r²SCAN gives ordered SrBr₁.₆Cl₀.₄ in P4/n a shear elastic modulus of 15 GPa and a modulus of elasticity in tension of 38 GPa. r²SCAN gives InMn₂Sn in I4mm a shear elastic modulus of 42 GPa and a modulus of elasticity in tension of 104 GPa.